Task: estimate the PBEsol result for Er on Ga's site in beta-Ga2O3 (space group C2/m) (octahedral Ga site, neutral).
Answer: Er–O distance to the 3 nearest O neighbors 2.13 Å, radial force constant kr between Er and each of its 3 nearest O neighbours 8.9 eV/Å², interatomic distance r(Er–O) to the 4th closest O atom 2.23 Å, k_stretch(Er–O) for the 4th nearest O 4.8 eV/Å², 5th to 6th shortest Er–O interatomic distance 2.26 Å and Er–O stretching force constant for the 5th to 6th nearest O atoms 3.7 eV/Å²

Task: estimate the PBEsol result for a substitutional Er impurity at the In site in ZnInGaO4 (IGZO) (space group R3m) (ordered structure, neutral charge state) (remark: its small supercell probably lowers the symmetry).
Answer: Er–O distance to the 3 nearest O neighbors 2.22 Å, radial force constant kr between Er and each of its 3 nearest O neighbours 4.7 eV/Å², 4th to 6th shortest Er–O interatomic distance 2.27 Å and Er–O stretching force constant for the 4th to 6th nearest O atoms 2.9 eV/Å²

Q: What does r2SCAN give for Er on Al's site in α-Al2O3 (space group R-3c) (neutral)?
A: The Er–O distance to the 3 nearest O neighbors is 2.05 Å, the radial force constant kr between Er and each of its 3 nearest O neighbours is 15.6 eV/Å², the 4th to 6th shortest Er–O interatomic distance is 2.26 Å and the Er–O stretching force constant for the 4th to 6th nearest O atoms is 3.9 eV/Å².